DFT results

C6H6 adlayer on the Ru(10-11) surface, 0.93 nm² cell by rev-vdW-DF2 (remark: not checked against measurements) => average chemisorption or physisorption energy per adsorbate at 1.1 per nm², negative if bound -2.67 eV, average chemisorption or physisorption energy per adsorbate at 2.2 per nm², negative if bound -2.32 eV, average chemisorption or physisorption energy per adsorbate at 3.2 per nm², negative if bound -1.87 eV
an adlayer of AlCl on Mo(321), 1.11 nm² cell by rev-vdW-DF2 (remark: not checked against measurements) => average chemisorption or physisorption energy per adsorbate at 0.9 per nm², negative if bound -3.62 eV, average chemisorption or physisorption energy per adsorbate at 1.8 per nm², negative if bound -3.63 eV, average chemisorption or physisorption energy per adsorbate at 2.7 per nm², negative if bound -3.63 eV, average chemisorption or physisorption energy per adsorbate at 3.6 per nm², negative if bound -3.59 eV, average chemisorption or physisorption energy per adsorbate at 5.4 per nm², negative if bound -3.29 eV
an adlayer of C6H6 on Mo/Si-terminated tetragonal MoSi2(110), 1.61 nm² cell by r2SCAN+rVV10//rev-vdW-DF2 (remark: not checked against measurements) => average chemisorption or physisorption energy per adsorbate at 0.6 per nm², negative if bound -0.82 eV, average chemisorption or physisorption energy per adsorbate at 1.2 per nm², negative if bound -0.81 eV, average chemisorption or physisorption energy per adsorbate at 1.9 per nm², negative if bound -0.80 eV, average chemisorption or physisorption energy per adsorbate at 2.5 per nm², negative if bound -0.74 eV, average chemisorption or physisorption energy per adsorbate at 3.1 per nm², negative if bound -0.72 eV, average chemisorption or physisorption energy per adsorbate at 3.7 per nm², negative if bound -0.68 eV